Calculated properties

V_O + N near the interface of o-HfO2(100) on amorphous SiO2, in o-HfO2, 0.3 Å away from interface 1 | r²SCAN (remark: one site in one model; a metastable level in HSE06; includes a wider rearrangement of the stack; the same calculation in HSE06 missed its lab check) | E_t − E_V (+2/+1, o-HfO2): 1.44 eV | E_t − E_V (+1/0, o-HfO2): 1.01 eV
H interstitial near the o-HfO2(100)/a-Al2O3 interface, 3.5 Å inside a-Al2O3 from interface 1, coordinated by 1 O (q = +1) or 2 Al (q = -1) | r²SCAN (remark: one site in one model; a metastable level in HSE06; the same calculation in HSE06 missed its lab check) | E_t − E_V (0/-1, o-HfO2): 1.70 eV